Simulation summary

crystal & space group & case & functional & result & observed \\
\hline
ordered W$_{0.25}$Mo$_{0.75}$Te$_{2}$ & Imm2, #44 & P = 1.5 GPa & r²SCAN+rVV10 & volume 24.9 Å3/atom & - \\
hexagonal O$_{3}$Y$_{2}$ & P$\bar{3}$m1, #164 & - & PBE0 & computed smallest direct gap 6.911 eV & O3Y2 (cubic, Ia-3): band gap 5.6 eV \\